When an O atom (bonded to 2 In and 1 Ga; 3.60 Å from the defect) at an O vacancy (charge 0; the missing O was bonded to 1 In and 2 Ga; nearest metals Ga at 1.5 Å, Ga at 1.5 Å, In at 2.3 Å, Ga at 2.7 Å and Ga at 3.5 Å) in amorphous In-Ga-Zn oxide (In:Ga:Zn = 2:3:1) is calculated with DFT-r2SCAN (remark: such values missed their lab check; a learned potential made the glass), the NQCC C_Q for ¹⁷O is 5.33 MHz and the EFG asymmetry parameter η is 0.57.
We ran HSE06 on r2SCAN geometries on an O atom (bonded to 1 In and 2 Ga; to 1 In and 3 Ga without the defect; 3.11 Å from the defect) at interstitial H (charge +1; as a hydroxyl; nearest metals In at 2.4 Å, In at 2.6 Å, Ga at 2.7 Å, In at 3.1 Å and In at 3.3 Å) in amorphous indium gallium zinc oxide with an atomic ratio of In:Ga:Zn = 2:2:1 (remark: such values missed their lab check; a learned potential made the glass; includes a lasting rearrangement of the glass) and found that its NQCC C_Q for ¹⁷O is 4.66 MHz.
We ran LAK on r2SCAN geometries on an O atom (bonded to 2 Ga and 1 Zn; 3.13 Å from the defect) at an O vacancy (charge +2; the missing O was bonded to 1 In, 1 Ga and 2 Zn; nearest metals Zn at 2.1 Å, In at 2.2 Å, Zn at 2.3 Å, Ga at 2.6 Å and Ga at 3.6 Å) in amorphous InGaZnO₄ quenched at 3 K/ps (remark: such values missed their lab check; a learned potential made the glass; includes a lasting rearrangement of the glass) and found that its NQCC C_Q for ¹⁷O is 5.78 MHz.
We ran LAK on r2SCAN geometries on an O atom (bonded to 4 In; to 5 In without the defect; 3.53 Å from the defect) at an O vacancy holding one H (charge +1; as H on metal; the missing O was bonded to 3 In and 1 Zn; nearest metals In at 2.0 Å, Zn at 2.5 Å, In at 2.6 Å, In at 2.8 Å and In at 3.0 Å) in amorphous indium zinc oxide with an atomic In:Zn ratio of 5:1 (remark: such values missed their lab check; a learned potential made the glass) and found that its NQCC C_Q for ¹⁷O is -1.76 MHz.